Calculated properties

the elementary step RhCl3* → RhCl2* + Cl* on RhAl(110) (Al/Rh termination, CH3 precoverage 7.9 nm⁻²) (1.01 nm² surface supercell) was studied in rev-vdW-DF2 (remark: this method missed its lab check on clean surfaces' barriers; any barrier to entering the layer is left out), where its TS energy vs. gas-phase reactant equals -1.51 eV.

the reaction H2O* → OH* + H* on Ru(0001) precovered with 2.5 acac per nm² (1.59 nm² cell, acac: acetylacetonate) was studied in RPBE//rev-vdW-DF2 (remark: any barrier to entering the layer is left out), where its TS energy vs. gas-phase reactant equals 0.65 eV.

Within r²SCAN+rVV10//rev-vdW-DF2, the reaction Mo(PhMe)2* → Mo(PhMe)* + PhMe* on Mo(110) precovered with 1.1 PhMe per nm² (1.75 nm² cell) (remark: the same calculation in rev-vdW-DF2 missed its lab check on clean surfaces' barriers; the barrier may be far too high, as the path may not begin at the reactant's lowest pose; the path may rise further; any barrier to entering the layer is left out; only an estimate, as no saddle converged) is found to have a TS energy vs. gas-phase reactant of -0.80 eV.

Within rev-vdW-DF2, Cu(dmap)2(ads) → Cu(CH<sub>3</sub>N(CH<sub>3</sub>)CH<sub>2</sub>C(CH<sub>3</sub>)O)(dmap)(ads) + H(ads) on θ-CuAl<sub>2</sub>(001) with Al termination and 2.7 C<sub>2</sub>H<sub>5</sub>/nm² preadsorbed (1.83 nm² cell, dmap: 1-dimethylamino-2-propoxide) (remark: this method missed its lab check on clean surfaces' barriers; further bonds break past the saddle) is found to have a TS energy vs. gas-phase reactant of -3.20 eV.

Within r²SCAN+rVV10//rev-vdW-DF2, the reaction IrCp(CO)2* → Ir(cyclo[CCHCHCHCH])(CO)2* + H* on Ir(111) precovered with 5.0 O per nm² (1.61 nm² cell) (remark: the same calculation in rev-vdW-DF2 missed its lab check on clean surfaces' barriers) is found to have a TS energy vs. gas-phase reactant of -2.95 eV and a TS energy shift, covered minus clean surface, gas-referenced of 0.51 eV.

Within rev-vdW-DF2, CH<sub>3</sub>CH<sub>2</sub>I(ad) → C<sub>2</sub>H<sub>5</sub>(ad) + I(ad) on Cp/Rh(111) (Cp precoverage 1.9 × 10¹⁴ cm⁻²) (1.57 nm² cell) (remark: this method missed its lab check on clean surfaces' barriers; any barrier to entering the layer is left out) is found to have a TS energy vs. gas-phase reactant of -0.76 eV.

SiH<sub>3</sub>N(CH<sub>3</sub>)<sub>2</sub>* → N(CH<sub>3</sub>)<sub>2</sub>* + SiH<sub>3</sub>* on F-precovered, Si-terminated NbSi<sub>2</sub>(10-12) (16.3 F/nm²) (1.53 nm² cell) was studied in RPBE//rev-vdW-DF2 (remark: the layer has a lower arrangement that the search missed; a structure isn't fully relaxed; the surface itself rearranges; the layer rearranges into a higher form than its reference, and a lower one may exist; may include a further rebuilding of the surface; the barrier may be too low, as DFT didn't follow the whole path), where its TS energy vs. gas-phase reactant equals 2.75 eV.

Within rev-vdW-DF2, the reaction SiH3N(CH3)2* → SiH2N(CH3)2* + H* on Si-terminated PtSi(011) (axes b < a < c) precovered with 3.8 CH3 per nm² (1.58 nm² cell) (remark: this method missed its lab check on clean surfaces' barriers; any barrier to entering the layer is left out) is found to have a TS energy vs. gas-phase reactant of -0.64 eV.

the surface reaction TaF<sub>5</sub>* → TaF<sub>4</sub>* + F* on aluminum-terminated Al<sub>3</sub>Ta(110) precovered with 3.6 CH<sub>3</sub>CH(CH<sub>2</sub>)CH<sub>3</sub>/nm² (1.4 nm² cell) was studied in r²SCAN+rVV10//rev-vdW-DF2 (remark: the same calculation in rev-vdW-DF2 missed its lab check on clean surfaces' barriers; the layer rearranges into a higher form than its reference, and a lower one may exist; any barrier to entering the layer is left out), where its TS energy vs. gas-phase reactant equals -1.55 eV.

Within RPBE//rev-vdW-DF2, the reaction Ni(CH2CHCH2)(Cp)* → Ni(CH2CHCH)(Cp)* + H* on Ni-terminated δ-Ni2Si(100) (axes b < a < c) precovered with 22.9 Ni per nm² (1.05 nm² cell) (remark: the barrier may be too high, as the path starts above the reactants' lowest state; the program warned about an electronic state) is found to have a TS energy vs. gas-phase reactant of -1.09 eV.

Within RPBE//rev-vdW-DF2, the surface reaction MoOCl<sub>4</sub>_ad → MoCl<sub>4</sub>_ad + O_ad on Si-terminated Mo<sub>3</sub>Si(110) in the presence of 17.7 coadsorbed Mo per nm² (1.35 nm² cell) (remark: the saddle has no imaginary mode on a rigid slab; a reactant or product has no intact minimum) is found to have a TS energy vs. gas-phase reactant of -5.70 eV and a TS energy shift, covered minus clean surface, gas-referenced of -4.51 eV.

the decomposition of SiHCl<sub>3</sub>* to SiHCl<sub>2</sub>* + Cl* on the Co/Si termination of CoSi(100) in the presence of preadsorbed cobalt (20.5 atoms/nm²) (1.17 nm² cell) was studied in r²SCAN+rVV10//rev-vdW-DF2 (remark: the same calculation in rev-vdW-DF2 missed its lab check on clean surfaces' barriers; the energy of spin polarization is rev-vdW-DF2's; the slab's lower magnetic state isn't used; further bonds break past the saddle), where its TS energy vs. gas-phase reactant equals -0.83 eV.

Within RPBE//rev-vdW-DF2, the reaction Si3H8* → SiH3SiH2* + SiH3* on Ru/Si-terminated CsCl-type RuSi(110) precovered with 7.2 Cl per nm² (0.97 nm² cell) (remark: the surface itself rearranges; the layer rearranges into a higher form than its reference, and a lower one may exist; any barrier to entering the layer is left out; only an estimate, as no saddle converged) is found to have a TS energy vs. gas-phase reactant of 0.49 eV.

Within rev-vdW-DF2, the elementary step IrCl(CO)<sub>3</sub>* → IrCl(CO)<sub>2</sub>* + CO* on the Al/Ir termination of IrAl(110) in the presence of 15.6 preadsorbed Ir atoms/nm² (1.02 nm² cell) (remark: this method missed its lab check on clean surfaces' barriers; the barrier may be far too high, as the path may not begin at the reactant's lowest pose) is found to have a TS energy vs. gas-phase reactant of -3.46 eV.

Within RPBE//rev-vdW-DF2, the reaction SiHBr3* → SiHBr2* + Br* on W(110) (remark: it probably has a faster way to split) is found to have a TS energy vs. gas-phase reactant of 0.47 eV.

the reaction H2* → 2 H* on Al-terminated γ-TiAl(110) precovered with 11.0 Cl per nm² (1.37 nm² cell) was studied in r²SCAN+rVV10//rev-vdW-DF2 (remark: the same calculation in rev-vdW-DF2 missed its lab check on clean surfaces' barriers; the layer has a lower arrangement that the search missed; the barrier may be too high, as the path starts above the reactants' lowest state; the surface itself rearranges; counts from the reactant's rearranged layer; the top may be too high, as its layer is in a higher form than the reactant's; may include a further rebuilding of the surface; the layer is metastable; the saddle is mainly another motion than the bond's breaking; the slab's lower magnetic state isn't used), where its TS energy vs. gas-phase reactant equals 1.54 eV.

the reaction Ti(CH3)2Cp2* → Ti(cyclo[CCHCHCHCH])(CH3)2(Cp)* + H* on Si-terminated C54-TiSi2(111) precovered with 8.8 Si per nm² (1.82 nm² cell) was studied in RPBE//rev-vdW-DF2 (remark: the search may have missed a lower arrangement of the layer), where its TS energy vs. gas-phase reactant equals 1.49 eV.

Within rev-vdW-DF2, Si<sub>3</sub>H<sub>8</sub>* → SiH<sub>3</sub>SiH<sub>2</sub>* + SiH<sub>3</sub>* on Br-precovered, Si-terminated TaSi<sub>2</sub>(10-12) (7.9 Br/nm²) (1.53 nm² cell) (remark: this method missed its lab check on clean surfaces' barriers; the layer has a lower arrangement that the search missed; the surface itself rearranges; the layer rearranges into a higher form than its reference, and a lower one may exist; may include a further rebuilding of the surface; only an estimate, as no saddle converged) is found to have a TS energy vs. gas-phase reactant of 2.18 eV.

Within RPBE//rev-vdW-DF2, the reaction Ru(chd)(CO)3* → Ru(cyclo[CH2CHCHCHCHCH])(CO)3* + H* on Al-terminated RuAl(100) precovered with 22.3 Ru per nm² (1.61 nm² cell, chd: 1,3-cyclohexadiene) (remark: the program warned about an electronic state; the layer rearranges into a higher form than its reference, and a lower one may exist; the search may have missed a lower arrangement of the layer; further bonds break past the saddle) is found to have a TS energy vs. gas-phase reactant of -1.86 eV.